Calculated properties

With r2SCAN+U, we obtain for Nb2O14Ti5 (space group Cmmm) a minimum niobium–oxygen bond distance d_min of 1.93 Å and a minimum titanium–oxygen bond distance d_min of 1.94 Å.
With r2SCAN meta-GGA, we obtain for BLaSi2Tc2 (space group P4/mmm) a 5d orbital population per La atom (occupied states) of 2.2, a barycentre of the filled part of the La 5d band referenced to the Fermi energy of -3.37 eV, a 4f orbital population per La atom (occupied states) of 0.2, a barycentre of the filled part of the La 4f band referenced to the Fermi energy of -1.84 eV, a 4d orbital population per Tc atom (occupied states) of 6.2 and a barycentre of the filled part of the Tc 4d band referenced to the Fermi energy of -2.83 eV.
With r2SCAN meta-GGA, we obtain for Al2MgPd (space group Cmcm) (remark: metallic, and in good metals electrons carry most of the heat) a ratio of bulk to shear moduli (K/G) of 2.34, a v_l of 5.79 km s⁻¹, a shear-wave speed c_s of 3.02 km s⁻¹, an average sound speed v_avg of 3.38 km s⁻¹, a Debye temperature θ_D of 390 K and a minimum lattice contribution to the thermal conductivity of 0.99 W/mK.
With r2SCAN meta-GGA, we obtain for BaNi2In2 (space group P4/nmm) an intraband plasma frequency of 3.85 eV, a r.m.s. Fermi speed of 4.29 ×10⁵ m/s, a ρ_0λ product of 15.1 ×10⁻¹⁶ Ω m², a min. plasma freq. of 2.64 eV, a highest plasma frequency ω_p in any direction of 4.32 eV and a ρλ product along the best axis of 11.5 ×10⁻¹⁶ Ω m².
Calculations on Au6GaBi (space group P4/mmm) with r2SCAN meta-GGA yield a V/N of 20.3 Å³/atom.
With r2SCAN meta-GGA, we obtain for HfPd2Zn (space group I4/mmm) a ρλ along the worst axis of 42.9 ×10⁻¹⁶ Ω m².
Calculations on Ba2In6NiRh (space group R-3m) with r2SCAN meta-GGA yield an absolute value of the nuclear quadrupole coupling constant of nickel of 2.23 MHz, a highest Ni NQR frequency of 1.11 MHz, a V_zz(In) of -20.2 ×10²¹ V/m², an In quadrupolar asymmetry parameter η_Q of 0.02, an absolute value of the nuclear quadrupole coupling constant of indium of 378 MHz and a highest In NQR frequency of 63.0 MHz.
With r2SCAN+U, we obtain for Al7Bi4CoO18 (space group P2) an effective hole mass along a direction 11° from the a axis of 3.9 m_e, a hole effective mass at 11° from the normal to the ab plane of 4.8 m_e and a m*_h,b of 9.6 m_e.
With r2SCAN meta-GGA, we obtain for PaCm4O10 (space group I4/mmm) a total spin magnetic moment with spin-orbit coupling of 24.29 μB per formula unit.
Calculations on Co15O28 (space group P-1) with r2SCAN+U yield a conduction-band effective mass at 5° from [101] of 4.8 m_e and a m_e* at 21° from the (010) plane normal of 36 m_e.
Calculations on CoInLa2Zn (space group P4/mmm) with r2SCAN meta-GGA yield a ρλ along the worst axis of 19.0 ×10⁻¹⁶ Ω m².
With HSE06 hybrid DFT, we obtain for C5H7N3O4 (space group P-1) a theoretical smallest direct gap of 4.47 eV and a bandgap calculated with spin–orbit coupling (SOC) of 4.45 eV.
With r2SCAN meta-GGA, we obtain for Ni2RhZn (space group Cmmm) a distance between nearest nickel atoms of 2.56 Å and a minimum rhodium–zinc bond distance d_min of 2.56 Å.
Calculations on Sn4Sb2TeSe (space group Fmm2) with r2SCAN+rVV10 yield a 5s orbital population per Sn atom (occupied states) of 1.7, a barycentre of the filled part of the Sn 5s band referenced to the Fermi energy of -6.68 eV, a 5p orbital population per Sn atom (occupied states) of 2.1, a 5s orbital population per Sb atom (occupied states) of 1.7, a barycentre of the filled part of the Sb 5s band referenced to the Fermi energy of -9.30 eV and a 5p orbital population per Sb atom (occupied states) of 3.4.
With r2SCAN+rVV10, we obtain for Br18Cs2EuNb6 (space group R-3) a ΔE_f of -1.40 eV/atom.
With r2SCAN meta-GGA, we obtain for Cs2Mg(SeO4)2·6H2O (space group P21/c) a 5p orbital population per Cs atom (occupied states) of 6.0, a Cs 5p-band center vs. VBM (occupied states) of -5.49 eV, a 1s orbital population per H atom (occupied states) of 0.4, a H 1s-band center vs. VBM (occupied states) of -6.41 eV, a 4p orbital population per Se atom (occupied states) of 1.4 and a Se 4p-band center vs. VBM (occupied states) of -4.68 eV.